Simulation summary

r2SCAN+rVV10 gives strontium and silicon co-doped AlN, rocksalt phase, at 4.17% and 4.17% of the cation sites, respectively (fully relaxed Al<sub>44</sub>Sr<sub>2</sub>Si<sub>2</sub>N<sub>48</sub> supercell, one special quasi-random structure) a mean Al charge state from Bader partitioning, positive for electron loss of 2.54 e, a mean Si charge state from Bader partitioning, positive for electron loss of 3.12 e, a mean Sr charge state from Bader partitioning, positive for electron loss of 1.35 e and a mean N charge state from Bader partitioning, positive for electron loss of -2.51 e.
r2SCAN+rVV10 gives AlN with dual cation substitution by Mg (8.33%) and Hf (8.33%) in the layered-hexagonal (h-BN-type) phase, layers held planar (epitaxial constraint: wurtzite-phase (0001), biaxial strain 0%, single quasirandom configuration, Al<sub>40</sub>Mg<sub>4</sub>Hf<sub>4</sub>N<sub>48</sub>) a mean Al charge state from Bader partitioning, positive for electron loss of 2.52 e, a mean Mg charge state from Bader partitioning, positive for electron loss of 1.70 e, a mean Hf charge state from Bader partitioning, positive for electron loss of 2.32 e and a mean N charge state from Bader partitioning, positive for electron loss of -2.44 e.
r2SCAN+rVV10 gives AlN in the zinc blende structure with zinc occupying 4.17% of the cation sites and oxygen 4.17% of the anion sites (fully relaxed Al<sub>46</sub>Zn<sub>2</sub>N<sub>46</sub>O<sub>2</sub> supercell, one special quasi-random structure) a mean Al charge state from Bader partitioning, positive for electron loss of 2.50 e, a mean Zn charge state from Bader partitioning, positive for electron loss of 1.08 e, a mean N charge state from Bader partitioning, positive for electron loss of -2.47 e and a mean O charge state from Bader partitioning, positive for electron loss of -1.72 e.
r2SCAN+rVV10 gives AlN with dual cation substitution by Ca (8.33%) and Ti (8.33%) in the layered-hexagonal (h-BN-type) phase, layers held planar (epitaxial constraint: wurtzite-phase (0001), biaxial strain +1%, single quasirandom configuration, Al<sub>40</sub>Ca<sub>4</sub>Ti<sub>4</sub>N<sub>48</sub>) a mean Al charge state from Bader partitioning, positive for electron loss of 2.52 e, a mean Ca charge state from Bader partitioning, positive for electron loss of 1.35 e, a mean Ti charge state from Bader partitioning, positive for electron loss of 2.06 e and a mean N charge state from Bader partitioning, positive for electron loss of -2.38 e.